{"compound": "4H-silicon carbide", "system": "vacancy–fluorine complex (v_C–F_C), lowest-energy configuration for each charge state", "method": "hybrid DFT (HSE06)", "remark": "not checked against measurements", "relaxation volume in charge state +1 with the Fermi level at the valence band maximum [Å^3]": 2.8, "relaxation volume in charge state +1 with the Fermi level at the conduction band minimum [Å^3]": 3.1, "biaxial strain coefficient of the formation energy ((001) plane, tensile strain positive) in charge state +1, Fermi energy at the valence-band maximum [meV/%]": 93, "strain derivative of the defect formation energy for uniaxial stress along [100] (tensile strain positive), charge state +1, E_F at the VBM, minimum over defect orientations [meV/%]": -55, "max. dE_f/dε over orientations (uniaxial stress ∥ [100], tensile ε > 0, q = +1, E_F = E_VBM) [meV/%]": 220}
{"compound": "methylated a-SiO2 (SiOCH model) with 2.8 Si-CH3 and 1.4 OH per nm²", "system": "reaction O-H* + Ti(NMe2)4 → O-Ti(NMe2)3* + HNMe2 (Ti(NMe2)4 = tetrakis(dimethylamido)titanium), 1.45 nm² surface unit cell", "method": "r2SCAN+rVV10", "remark": "one patch of a glass that a learned potential made; the slab may have a lower form", "d(Ti–O) of the new bond in the product [Å]": 1.87}
{"compound": "perovskite CaTiO3 with 1 N_O and 1 F_O substitutions in 8 formula units", "system": "lowest-energy config. found, stress = 0, SG P1, pseudocubic a ≤ b ≤ c", "method": "DFT-PBEsol", "remark": "the same calculation in PBEsol on the r2SCAN+rVV10 structure missed its lab check", "high-frequency dielectric constant along a": 6.10, "high-frequency dielectric constant along b": 6.12, "ε^∞_cc": 5.98}
{"compound": "formation of RuH(CH2CHCHCH2)(SiH3)(CO)2 from Ru(CH2CHCHCH2)(CO)2 and SiH4 by gas-phase oxidative addition", "method": "ωB97X-D3(BJ)", "first reactant's Hirshfeld charge on ruthenium [e]": 0.31, "reacting Si-H bond distance in reactant 2 [Å]": 1.48, "Si-H Mayer BO (reacting bond, reactant 2)": 0.96, "Hirshfeld (stockholder) charge of silicon in the second reactant [e]": 0.29}
{"compound": "surface dissociation step SiHI3* + * → SiHI2* + I* on Co/Si-terminated CoSi(100)", "method": "optB88-vdW//rev-vdW-DF2", "remark": "the same calculation in rev-vdW-DF2 missed its lab check; the barrier may be too low, as DFT didn't follow the whole path; it probably has a faster way to split", "saddle-point energy with respect to the gaseous reactant [eV]": -2.60}
{"compound": "low-density a-InGaZnO4 (ρ = 5.24 g/cm³)", "system": "Ga atom (bonded to 4 O; 3.85 Å from the defect) at an O vacancy holding one H (charge +1; as H on metal; the missing O was bonded to 1 In, 1 Ga and 1 Zn; nearest metals In at 2.1 Å, Zn at 2.4 Å, Ga at 3.3 Å, In at 3.5 Å and Zn at 3.7 Å)", "method": "HSE06 on r2SCAN geometries", "remark": "such values missed their lab check; a learned potential made the glass; includes a lasting rearrangement of the glass", "⁷¹Ga quadrupole coupling constant (C_Q) [MHz]": -18.0}
{"compound": "cubic diamond (carbon)", "system": "ruthenium interstitial defect", "method": "hybrid DFT (HSE06)", "remark": "a lower state may be missing; not converged with the cell's size; less sure for a partly filled d or f shell; the host's gap may be too narrow; this method missed its lab check", "(+1/+2) defect level above the top of the valence band [eV]": 1.06, "(+1/+2) defect level below the bottom of the conduction band [eV]": 4.24, "(0/+1) defect level above the top of the valence band [eV]": 2.33, "(0/+1) defect level below the bottom of the conduction band [eV]": 2.97, "(-1/0) defect level above the top of the valence band [eV]": 3.62, "(-1/0) defect level below the bottom of the conduction band [eV]": 1.68}
{"compound": "a free-standing (011) film of 8 cation layers cut from polar orthorhombic (Pca21) HfO2", "system": "polar axis c, with 1 × (O replaced by N on the positive face and O replaced by F on the negative face) per 37 Å² cell", "method": "LDA on r2SCAN+rVV10 geometries", "remark": "not checked against measurements; rough, as the bare film leaves this phase", "energy change from the bare film (per pair of charges put on the faces, taking up HF and NH3 and giving off H2O, negative if favorable) [eV]": 1.622}